## Cu₂Pt (space group Fd3̄m)
PBE results
density of states within about 0.2 eV of the Fermi level: 0.355 states/eV per atom

## Cd₂Ge₂La (space group P3̄m1)
WC results
density of states within about 0.2 eV of the Fermi level: 0.478 states/eV per atom

## fluorite-type PtSn₂
optB86b-vdW results
density of states within about 0.2 eV of the Fermi level: 0.355 states/eV per atom
mean Fermi velocity: 9.070 10⁵ m/s

## Al₂TiW (space group P4/mmm), constrained to the TiCuAl₂ lattice
PBE results
density of states within about 0.2 eV of the Fermi level: 0.932 states/eV per atom

## Pt₂Si (space group I4/mmm)
r²SCAN results
density of states within about 0.2 eV of the Fermi level: 0.236 states/eV per atom
mean Fermi velocity: 11.17 10⁵ m/s
Drude plasma energy (mean over directions): 7.358 eV
Drude plasma energy (in the basal plane): 6.162 eV
Drude plasma energy (along c): 9.298 eV
resistivity times mean free path, ρλ (mean over directions): 11.01 10⁻¹⁶ Ω m²

## As₂W (space group C2/m), constrained to the NbAs₂ lattice
optB88-vdW results
density of states within about 0.2 eV of the Fermi level: 0.453 states/eV per atom

## C₂Hf (space group P6/mmm)
PBEsol results
density of states within about 0.2 eV of the Fermi level: 0.270 states/eV per atom
mean Fermi velocity: 8.966 10⁵ m/s

## D022 Al₃Ti
rev-vdW-DF2 results
density of states within about 0.2 eV of the Fermi level: 0.447 states/eV per atom
mean Fermi velocity: 4.523 10⁵ m/s

## Al₄TaW (space group P4/mmm)
PBE results
density of states within about 0.2 eV of the Fermi level: 0.768 states/eV per atom

## LaPb₃ (space group Pm3̄m), pressure: 8 GPa
PBE results
density of states within about 0.2 eV of the Fermi level: 0.639 states/eV per atom

## TaMo (space group Pm-3m), on the lattice of WMo
LDA results
density of states within about 0.2 eV of the Fermi level: 0.505 states/eV per atom
mean Fermi velocity: 9.314 10⁵ m/s
shear modulus (Hill average): 114.7 GPa
Young's modulus (Hill average): 306.7 GPa
elastic constant C11: 512.1 GPa
elastic constant C12: 212.6 GPa

## D022 Al₃Nb, pressure: 10 GPa
PBE results
remark: doubtful
density of states within about 0.2 eV of the Fermi level: 0.122 states/eV per atom